With r2SCAN, we obtain for GaIrMg2 [P63/mmc] a theoretical band-gap energy of 0.00 eV.
Calculations on AlZn2Ca2 [C2/m] with r2SCAN yield a theoretical band-gap energy of 0.00 eV.
Calculations on Ni2Ti3Si4 [C2/m] with HSE06 yield a theoretical band-gap energy of 0.00 eV.
Calculations on AuPd5Sc4 [C2/m] with r2SCAN yield a theoretical band-gap energy of 0.00 eV.
Calculations on Ti3Eu4LiO12 [P-1] with HSE06 yield a theoretical band-gap energy of 0.00 eV.
With GW (G0W0@r2SCAN), we obtain for tungstia (WO3) [P4/nmm] a theoretical band-gap energy of 1.72 eV. In the lab, WO3 (P21/c) shows a band gap of 2.6 eV (bulk).
Calculations on 2H-AgNiO2 [P63/mmc] with HSE06 yield a theoretical band-gap energy of 0.00 eV.
Calculations on VKCl3 [P63/mmc] with r2SCAN+U+rVV10 yield a theoretical band-gap energy of 3.31 eV.
Calculations on HfInCuS3 [P21/m] with HSE06 yield a theoretical band-gap energy of 1.44 eV.
With r2SCAN, we obtain for Fe4VY [F-43m] a theoretical band-gap energy of 0.00 eV.
With r2SCAN+rVV10, we obtain for CdAgCsCl4 [P21/m] a theoretical band-gap energy of 2.84 eV.
Calculations on ZnAu6Sr2Si [R-3m] with r2SCAN yield a theoretical band-gap energy of 0.00 eV.
With r2SCAN+rVV10, we obtain for GaInZnTe2Se2 [P1] a theoretical band-gap energy of 1.52 eV.
Calculations on C14H15N3OS [P21] with HSE06 yield a theoretical band-gap energy of 3.70 eV.
With r2SCAN+rVV10, we obtain for BiErK2Se4 [P2/m] (remark: 4f levels left out) a theoretical band-gap energy of 2.20 eV.
With r2SCAN, we obtain for barium metasilicate (BaSiO3) [P-1] a theoretical band-gap energy of 4.93 eV.
Calculations on BiLiNa2Cl6 [R3] with HSE06 yield a theoretical band-gap energy of 5.04 eV.
With HSE06, we obtain for C8H10O8 [P21/c] a theoretical band-gap energy of 2.98 eV.
With HSE06, we obtain for PdPtTeO6 [P-31c] a theoretical band-gap energy of 2.66 eV.
With HSE06, we obtain for BaNi3C4O12 [R32] a theoretical band-gap energy of 4.90 eV.
Calculations on UAg2Cs2S4 [C2/m] with HSE06 yield a theoretical band-gap energy of 2.26 eV.
Calculations on LiCe3P4O16 [P1] with HSE06 yield a theoretical band-gap energy of 0.36 eV.
Calculations on WPuN3 [R3c] with HSE06 yield a theoretical band-gap energy of 0.92 eV.
With HSE06, we obtain for MgFe2(PO4)2(OH)2·8H2O [P-1] a theoretical band-gap energy of 3.84 eV.
With HSE06, we obtain for BiYbO4 [P2/c] a theoretical band-gap energy of 1.93 eV.
With r2SCAN, we obtain for Ca3Mg2Al9 [Immm] a theoretical band-gap energy of 0.00 eV.
With HSE06, we obtain for CaVB2O6 [P-1] a theoretical band-gap energy of 2.62 eV.
Calculations on V2ThEuO8 [I-4m2] with HSE06 yield a theoretical band-gap energy of 0.41 eV.
Calculations on C8H11N3O3S [P-1] with HSE06 yield a theoretical band-gap energy of 4.72 eV.
Calculations on IrK3O4 [I4/mmm] with r2SCAN yield a theoretical band-gap energy of 0.28 eV.
Calculations on AmTl3Se3 [P21/m] with r2SCAN+rVV10 yield a theoretical band-gap energy of 0.00 eV.
With HSE06, we obtain for CrCs3Br6 [P21/c] a theoretical band-gap energy of 3.30 eV.